rev-vdW-DF2//r2SCAN+rVV10 run on methylated amorphous SiO2 (a model of SiOCH), with 2.8 Si-CH3 and 1.4 OH per nm², reaction O-[C3H9Si]* + Ru(EtCp)2 → O-Ru(EtCp)* + [C3H9Si]EtCp (Ru(EtCp)2 = bis(ethylcyclopentadienyl)ruthenium) at a full inhibitor layer of hexamethyldisilazane (bound by SiMe3(NHSiMe3) + H* → SiC3H9* + SiC3H11N; 0.7 per nm²), 1.45 nm² cell (remark: not checked against measurements; from a constrained structure, not a true saddle; one patch of a glass that a learned potential made; the slab may have a lower form) finished: transition-state energy relative to the separated reactants = 3.71 eV, Ea from the adsorbed state = 4.36 eV
ωB97M-V//ωB97X-D3(BJ) run on gaseous Ir(O2CH)3, name: tris(formato)iridium (remark: not checked against measurements) finished: VIE = 8.99 eV, adiabatic ionization potential = 8.84 eV, adiabatic EA = 1.89 eV, vertical detachment energy of the anion = 3.53 eV
r2SCAN ΔSCF run on diamond cubic Si, N_Si-Sn_Si associate, charge -1, atom: Si with 1 N at 1.84 Å and 3 Si at 2.36 to 2.43 Å, 1.8 Å from the defect (remark: such values missed their lab check; one k-point can split like atoms by about 0.3 eV; the frozen core may make Si's shifts 10 to 20% too large) finished: Si 2p core-level shift (CLS) referenced to the ideal bulk crystal = 0.63 eV, Si 2p initial-state CLS vs. defect-free bulk = 0.59 eV, final-state relaxation contribution to the Si 2p BE shift from the perfect-lattice value = 0.04 eV
r2SCAN run on glassy InGaZnO4, Ga atom (with a share of the trapped electrons; neighbours O at 1.86, 1.89 and 1.91 Å; nearest metal Ga at 2.53 Å; 1.38 Å from the defect) at an O vacancy (charge 0; the missing O was bonded to 2 Ga and 1 Zn; nearest metals Ga at 1.4 Å, Ga at 1.5 Å, Zn at 2.8 Å, In at 2.9 Å and In at 3.4 Å) (remark: not checked against measurements; a learned potential made the glass; includes a lasting rearrangement of the glass; with the core hole its sign may differ) finished: initial-state Ga 1s core-level shift (CLS) from the mean Ga binding energy in the defect-free film = -0.04 eV, initial-state Ga 1s core-level binding energy shift relative to the same atom in the defect-free structure = 0.33 eV
DLPNO-CCSD(T)/CBS//B3LYP-D4 plus ωB97M-V/SMD solvation run on splitting of the Si–Br bond in Si(SiH3)3–Br (a cluster mimicking Si after halogen-based etching) on reaction with HF under aqueous conditions, 1 further explicit water, etchant at 1 mol/L, associative path (remark: this method missed its lab check; rough, as its top isn't a saddle) finished: Gibbs energy of activation at 25 °C taken as the largest increase from the reactants or any preceding minimum = 95.6 kJ mol⁻¹, base-10 logarithm of the per-bond Eyring rate in s⁻¹ at 25 °C and an etchant concentration of 1 mol L⁻¹ = -4.0
r2SCAN run on a-In–Ga–Zn–O with cation ratio In:Ga:Zn = 1:3:2, O atom (bonded to 3 Ga; 2.40 Å from the defect) at an O vacancy holding one H (charge +1; as H on metal; the missing O was bonded to 2 In and 1 Ga; nearest metals Ga at 1.8 Å, In at 2.1 Å, In at 2.2 Å, Ga at 3.1 Å and Ga at 3.2 Å) (remark: such values missed their lab check; a learned potential made the glass) finished: ¹⁷O quadrupolar coupling constant C_Q = 4.16 MHz, η (EFG) = 0.32
r2SCAN run on Ag (fcc) sigma-9 (221)[1-10] symmetric tilt boundary containing S, X_Ag substitutional at the GB, distance to GB plane 3.9 Å, one X atom per 0.76 nm² (remark: this method missed its lab check) finished: segregation energy relative to a substitutional site in bulk Ag (negative = favorable segregation) = 0.03 eV
scalar-relativistic r2SCAN run on an isolated pair of neutral Ca and Ag atoms, lowest electronic state found, classical scattering by the repulsive part of the potential, Ag striking Ca at rest, by laboratory energy (remark: not checked against measurements) finished: nuclear contribution to the stopping cross section at 369 eV = 593 eV Å², nuclear contribution to the stopping cross section at 1107 eV = 1090 eV Å², nuclear contribution to the stopping cross section at 3691 eV = 1990 eV Å², nuclear contribution to the stopping cross section at 11074 eV = 2990 eV Å²
transition-state theory on r2SCAN+rVV10 run on amorphous SiBCN containing 8 atomic percent hydrogen (modeled as Si28B24N54C8H10), reaction Si-N + NH3 → Si-NH2 + H-N of one molecule with one Si-N bond, single reaction site chosen for low ETS and low E_product, 1.84 Å bond, first shell of attacked Si: 4 N, of leaving N: 3 Si, θ at N = 108° and 129° relative to the bond (remark: not checked against measurements; the glass is a bond-switching model; no tunnelling or back reaction) finished: lg A at 25 °C (prefactor A in s⁻¹, incl. ZPVE contribution) = 12.7, lg A at 400 °C (prefactor A in s⁻¹, incl. ZPVE contribution) = 12.6, lg A at 900 °C (prefactor A in s⁻¹, incl. ZPVE contribution) = 12.6
rev-vdW-DF2 run on c-CH2CH2CH2CH2CH2/Ir(111) (remark: this method missed its lab check) finished: adsorption energy E_ads (negative = bound) = -0.63 eV, formation energy w.r.t. CH4(g) + H2(g) = 2.83 eV
HSE06 run on monoclinic ZrO2 (space group #14), Ti_Zr center, charge +2, spin 1, about C1 symmetry, nucleus: O with 1 Ti at 2.17 Å, 2 Zr at 2.19 to 2.20 Å and 3 O at 2.38 to 2.48 Å, 2.47 Å from the atom with the most spin (remark: a lower, rearranged state exists) finished: smallest-magnitude principal value of the ¹⁷O hyperfine tensor = 31.0 MHz, intermediate-magnitude principal value of the ¹⁷O hyperfine tensor = 32.4 MHz, ¹⁷O principal hyperfine coupling constant (largest in magnitude) = -138 MHz, A_iso^core(¹⁷O) = 48.8 MHz
r2SCAN+rVV10//rev-vdW-DF2 run on elementary step Ta(HF)(NH)(ad) → Ta(NH)(ad) + HF(ad) on ε-TaN(10-11) terminated by N atoms (remark: the same calculation in rev-vdW-DF2 missed its lab check; the barrier may be far too high, as the path may not begin at the reactant's lowest pose; only an estimate, as no saddle converged; a reactant or product has no intact minimum; further bonds break past the saddle) finished: activation barrier relative to the adsorbed reactant = 0.62 eV